First-principles data

Compound & System & Functional & Remark & E$_{seg}$ at the most stable site (reference: most stable site in bulk Ru, negative = bound) [eV] \\
\hline
Ta-decorated (10$\bar{1}$1)[1$\bar{2}$10] symmetric tilt grain boundary in hcp Ru & areal solute density 1.52 atoms/nm² & GGA-PBEsol & the same calculation in r2SCAN missed its lab check & -0.40 \\